Simulation summary

1. bare monoclinic HfO2(-111), C atom (in C4H12NSi; bonded to 2 H, N and C; one of 2 alike) of the adsorbed product of the step SiH2(NEt2)2 → SiH2(NEt2)* + NEt2*, coverage 0.76 per nm²: PBEsol ΔSCF on r2SCAN+rVV10 geometries (remark: its lab check passed, but had no case like this; the product may have lower forms) C 1s BE (vs. E_vac of the adsorbate-free surface, one-point calibration to experiment) 291.21 eV
2. (101)-oriented α-cristobalite SiO2 with surface concentrations of 2.4 × 10¹⁴ OSi(CH3)3/cm² and 2.4 × 10¹⁴ OH/cm², C atom (in a molecule with no bond to the surface; bonded to 3 H and C; one of 2 alike) of intact adsorbed 3-hexyne, coverage 0.61 × 10¹⁴ cm⁻²: PBEsol ΔSCF on r2SCAN+rVV10 geometries (remark: its lab check passed, but had no case like this; one of several forms of this termination; at best metastable, as a reacted form is lower) C 1s BE (vs. E_vac of the adsorbate-free surface, one-point calibration to experiment) 289.46 eV
3. OH-terminated m-ZrO2(-111) (4.5 bridging OH nm⁻²), C atom (in C10H10ClHf; bonded to H, 2 C and Hf; one of 10 alike) of reacted HfCp2Cl2 (split into C10H10ClHf (on O) and Cl (on Zr)), coverage 0.75 × 10¹⁴ cm⁻²: PBEsol ΔSCF on r2SCAN+rVV10 geometries (remark: its lab check passed, but had no case like this; other products may be lower) C 1s BE (vs. E_vac of the adsorbate-free surface, one-point calibration to experiment) 289.98 eV
4. α-Al2O3 (0001) (hydroxylated, bridging OH: 15.3 nm⁻²), C atom (bonded to 3 H and N; one of 6 alike) of intact adsorbed Ga(NMe2)3, coverage 0.73 × 10¹⁴ cm⁻²: r2SCAN ΔSCF on r2SCAN+rVV10 geometries (remark: its lab check passed, but had no case like this) C 1s BE (vs. E_vac of the adsorbate-free surface, one-point calibration to experiment) 289.78 eV